When a pair made of a titanium-on-hafnium substitution and a hydrogen interstitial in monoclinic HfZrO4 (hafnium zirconium oxide) (space group Pc, monoclinic) (an ordered alloy, in its lowest form at each charge) is calculated with HSE (remark: not checked against measurements), the relaxation volume ΔV_rel of the +1 charge state, Fermi energy at the valence band edge is -3.3 Å³, the relaxation volume for q = +1, EF at the CBM is -1.5 Å³, the strain derivative of the defect formation energy, dE_f/dε, for biaxial tension in the (001) plane, q = +1, EF at the VBM is 65 meV/% and the slope of defect formation energy vs. tensile strain, uniaxial stress along [100], charge +1, Fermi level at the valence band edge is -8 meV/%.
We ran ωB97M-V//r²SCAN+rVV10 on the reaction P(SiH3)3(g) + Cl* → P(SiH3)2* + SiH3Cl(g) (exchange with a surface group; the two bonds swap partners) at a surface Ge atom next to Si on chlorine-terminated Si(001)-2×1 surface (2.36 nm² cell) (remark: not checked against measurements; includes a rearrangement after desorption) and found that its desorption energy of the gas-phase product is -0.10 eV.
We ran ωB97M-V//r²SCAN+rVV10 on (cyclopentadienyl)tris(dimethylamido)hafnium adsorbed on a full inhibitor layer of trichloro(propyl)silane (bound by Si(nPr)Cl3 + H* → SiC3H7Cl2* + HCl; 2.6 per nm²) on amorphous Si3N4 with 4.3 NH2 and 4.3 NH per nm² (1.16 nm² cell) (remark: not checked against measurements; one patch of a glass that a learned potential made; the slab has a lower form) and found that its adsorption energy for molecular (undissociated) adsorption, negative if favourable is -0.95 eV.
We ran r²SCAN with half a core hole on an O atom (neighbours Zn at 1.99 Å (which has 4 O), In at 2.12 Å (5 O), In at 2.16 Å (5 O)) in amorphous In-Ga-Zn oxide (In:Ga:Zn = 5:1:6) (defect-free, quenched sample 2, 1 eV broadening, energy scale calibrated to ZnO's measured peak) (remark: such values missed their lab check; a learned potential made the glass) and found that its O K-edge onset energy (σ = 0.25 Mb) is 530.87 eV, its center of mass of the O K-edge XAS spectrum between 528 and 548 eV is 538.27 eV, its E_peak (O K-edge XAS, peak 1 of 4) is 532.7 eV, its O K-edge photoabsorption peak location (no. 2 of 4) is 534.8 eV, its O K-edge XANES peak position (peak 3 of 4) is 538.9 eV and its location of the 4th of 4 maxima in the O K-edge absorption cross-section is 542.5 eV.
We ran a collision-limit estimate on PBE0-D3(BJ) on the gas-phase reaction SiCl3(dmp) → SiCl3 + dmp (dmp: 3-dimethylaminopropyl) (remark: not checked against measurements) and found that its upper bound on log10(k∞/s⁻¹) at 200 °C is -19.7, its upper bound on log10(k∞/s⁻¹) at 300 °C is -12.6 and its upper bound on log10(k∞/s⁻¹) at 400 °C is -7.5.
We ran r²SCAN + Boltzmann transport with a constant mean free path on fluorite-type CoSi2 (r2SCAN structure) (remark: this method missed its lab check) and found that its ordinary Hall coefficient R0 in the weak-field limit at 295 K (negative for electron-like carriers) is 2.23 ×10⁻¹⁰ m³/C.
We ran r²SCAN+rVV10 on one Ir atom on free-standing graphene with a six-atom hole (one ring) whose 6 rim atoms are replaced by O (where it lands) (remark: this method missed its lab check) and found that its normal distance to the central plane of the 2D layer is 2.04 angstrom.
We ran LAK on r²SCAN geometries on an O atom (bonded to 2 In and 1 Zn; 3.47 Å from the defect) at an O vacancy holding one H (charge -1; as H on metal; the missing O was bonded to 1 In, 1 Ga and 2 Zn; nearest metals In at 1.8 Å, Zn at 2.0 Å, Zn at 2.3 Å, Ga at 2.7 Å and Ga at 3.5 Å) in amorphous mixed oxide of indium, gallium and zinc in the atomic proportions 2:1:1 (remark: such values missed their lab check; a learned potential made the glass; it may ionize in a larger cell; metals trap two of the electrons, and in HSE06 such forms are almost never as stable as charge +1) and found that its ¹⁷O quadrupolar coupling constant C_Q is 4.04 MHz.